Calculated properties

formula  case  method  remark  result
surface reaction CHCHCHCHCHC_ads → CHCHCCHCHC_ads + H_ads on single-crystal Co(0001)  -  r2SCAN+rVV10//rev-vdW-DF2  not checked against measurements; its magnetic state may differ from rev-vdW-DF2's  energy change of the surface reaction, each species adsorbed on its own 0.03 eV
reaction Al(C2H5)2(Cp)* → Al(C2H5)2* + (Cp)* on Al/Co-terminated CoAl(110)  -  optB88-vdW//rev-vdW-DF2  this method puts whole depositions too far uphill  energy change of the surface reaction, each species adsorbed on its own 0.25 eV
amorphous HfSiO4  reaction Si-O + H2 → Si-H + H-O of one molecule with one Si-O bond, at one 1.65 Å bond picked as typical, with the attacked Si bonded to 4 O, and the leaving O to 1 Si and 2 Hf at angles of 95° and 127° to the bond  rev-vdW-DF2 on r2SCAN+rVV10 geometries  the same calculation in r2SCAN+rVV10 missed its lab check on reaction energies; a learned potential made the glass; other bonds change too; the search is unsure in glasses with a metal  energy of reaction from the separated gas molecule and glass, negative when energetically favored 1.45 eV
surface reaction HCO_ads → CH_ads + O_ads on single-crystal Rh(211)  -  rev-vdW-DF2  not checked against measurements  energy change of the surface reaction, each species adsorbed on its own -0.38 eV